* gas-phase reaction Si(NEtMe)4 + HF → SiF(NEtMe)3 + HNEtMe: PBE0-D3(BJ) absolute value of the TS imaginary frequency 214 cm⁻¹, r‡(F···H), breaking 1.431 Å, r‡(Si···N), breaking 1.908 Å, TS N-H bond distance (bond being made) 1.072 Å, TS Si-F bond distance (bond being made) 2.277 Å
* the gas-phase dissociative electron attachment e⁻ + Si(OH)(OtBu) → Si(OtBu)⁻ + OH: r²SCAN-D4//ωB97X-D3(BJ) (remark: not checked against measurements) 0 K thermochemical limit for the reaction 4.56 eV
* Ti at the Mo(110)/N-terminated wurtzite AlN(000-1) coincidence interface, areal solute density 1/0.84 nm⁻², commensurate 6:5 surface cells, θ = 19.5°, ε(AlN) = 1.4%, -0.6%: r2SCAN (remark: this method missed its lab check; an idealized interface, with no sites tried inside the AlN) free-surface minus interface segregation energy per solute atom (Rice-Wang, negative = embrittling), with the solute on the Mo fracture surface 0.53 eV, segregation-induced change in ideal work of fracture per unit area, solute ending up on the Mo fracture surface 0.10 J m-2
* c-In2O3, Bi_{In} defect, energetically preferred configuration in each charge state: HSE06 (remark: not checked against measurements) charge-state +2 relaxation volume, Fermi level pinned to the valence band edge 4.2 Å^3, relaxation volume in charge state +2 with the Fermi level at the conduction band minimum 16.1 Å^3, strain derivative of the defect formation energy, dE_f/dε, for biaxial tension in the (001) plane, q = +2, EF at the VBM -46 meV/%, strain derivative of the defect formation energy for uniaxial stress along [110] (tensile strain positive), charge state +2, EF at the VBM, minimum over defect orientations -32 meV/%, upper limit over orientations of the formation energy vs. tensile strain slope, uniaxial stress along [110], charge +2, Fermi energy at the valence band edge 1 meV/%
* gaseous TiCl3⁻, triplet, anion of: titanium trichloride: B2GP-PLYP-D3(BJ)//ωB97X-D3(BJ) (remark: the singlet is spin-contaminated, so the true gap is probably about twice this) electronic energy of the singlet state with respect to the triplet state 0.31 eV
* aqueous cleavage of the In-O bond of In(OH)2(H2O)-OSn(OH)3 (a cluster model of an oxide of In, Ga, Zn or Sn, such as IGZO or ITO) by H2O2 (keeping its O-O bond), 3 additional explicit water molecules, 1 M etchant, pathway in which the metal first binds the incoming group: ωB97M-V/C-PCM//B3LYP-D4 (remark: this method missed its lab check; includes the metal's uptake of water; the metal may hold too few waters; forms with a further bridge, which can be much lower, were left out) free energy of the product complex with respect to the isolated reactants at 25 °C -44.1 kJ/mol
* Cu substituting for Al at the Σ3 (111)[1-10] symmetric tilt grain boundary in CsCl-type NiAl, one solute atom per 0.57 nm²: RPBE (remark: not checked against measurements) segregation energy at the most stable site, relative to a substitutional site in bulk NiAl (negative = favorable segregation) 0.02 eV
* SiF4 adsorbed on Si(100)-(2×1), with one H on each dimer atom, coverage 0.85 per nm², intact: rev-vdW-DF2//r²SCAN+rVV10 (remark: not checked against measurements) E_slab+ads − E_slab − E_ads,free -0.19 eV
* Si0.5Ge0.5(100)-(2×1), with one H on each dimer atom, etch step (*Si)2(*SiH)GeH + HF(g) → (*Si)(*SiH)GeHF + *SiH (HF breaking the Ge-Si back bond), at a site where one Ge atom starts bonded to H at 1.54, Si at 2.40, Si at 2.41, Si at 2.44 Å, 1.22 nm² cell: transition-state theory on RPBE//r²SCAN+rVV10 (remark: r2SCAN+rVV10 missed its lab check on barriers; a lower path may exist; one random arrangement of the alloy) log10 of the pseudo-first-order rate constant in s⁻¹ per free site, from the gas at 1 Torr and 25 °C -26.0, log10 of the pseudo-first-order rate constant in s⁻¹ per free site, from the gas at 1 Torr and 250 °C -13.4, log10 of the pseudo-first-order rate constant in s⁻¹ per free site, from the gas at 1 Torr and 600 °C -6.6
* isolated neutral V–Bi diatomic system, lowest-energy state found, classical scattering from the repulsive branch, V incident on Bi at rest, as a function of laboratory energy: scalar-relativistic r²SCAN (remark: not checked against measurements) −(1/N)(dE/dx)_n at E = 124 eV 197 eV Å², −(1/N)(dE/dx)_n at E = 373 eV 364 eV Å², −(1/N)(dE/dx)_n at E = 1244 eV 651 eV Å², −(1/N)(dE/dx)_n at E = 3731 eV 1050 eV Å²
* aqueous half-reaction [MoOF5(OH)]²⁻ + H⁺ + e⁻ ⇌ [MoOF5]²⁻ + H2O: ωB97M-V/C-PCM//B3LYP-D4 with no outer waters (remark: the same calculation in ωB97M-V/SMD missed its lab check) standard reduction potential vs. SHE 1.59 V
* second intermediate in the aqueous cleavage of the Si-Si bond of SiH2(OH)-Si(SiH3)(GeH3)2 (a cluster model of SiGe) by HF, 3 further explicit waters, etchant at 1 mol/L, associative path; at this point: with the bond broken and a new group on the center: ωB97M-V/SMD//B3LYP-D4 IAO-derived charge of the silicon center 1.44 e, leaving-silicon IAO charge -0.41 e, Si-F WBO (newly formed bond) 0.61
* (Al, Cl) co-doped rutile TiO2 with 1 Al replacing Ti and 1 Cl replacing O in 8 formula units, lowest-energy ordering found, stress-free Cm structure, ideal rutile setting with a ≤ b, clamped single-domain response at 0 K: LDA (remark: the same calculation in r2SCAN+rVV10 missed its lab check; the cell is polar, so this may be a frozen ferroelectric's response; undoped rutile TiO2 comes out much too soft) lowest principal value of the static dielectric constant κ 41.2, intermediate principal static dielectric constant 97.8, maximum principal static relative permittivity 98.3
* Al3Sc (Pm-3m), H_{i} defect, a further low-energy site, H surrounded by 3 Al and 1 Sc, offset 1.72 Å from the closest undisplaced Al position: r2SCAN Bader charge on H -1.13 e, H Bader volume 7.9 Å^3
* low-density amorphous InGaZnO4 (5.53 g/cm³), O atom (bonded to 2 In and 1 Ga at 1.90 to 2.18 Å), defect-free quenched configuration #6: r2SCAN (remark: such values missed their lab check; a learned potential made the glass) C_Q(¹⁷O) 5.64 MHz, EFG tensor asymmetry 0.18
* a free-standing (010) film of 5 cation layers cut from β (C2/m) Ga2O3, indexed on a 12.2 × 3.0 × 5.8 Å cell, bare: r²SCAN+rVV10 (remark: not checked against measurements; it may have no barrier to the lower form; only metastable) effective coordination number (ECoN) of cation layer 1 from the higher-vacuum-level surface 3.5, effective coordination number (ECoN) of cation layer 2 from the higher-vacuum-level surface 4.3, effective coordination number (ECoN) of cation layer 3 from the higher-vacuum-level surface 4.9, effective coordination number (ECoN) of cation layer 4 from the higher-vacuum-level surface 4.7, effective coordination number (ECoN) of cation layer 5 from the higher-vacuum-level surface 3.4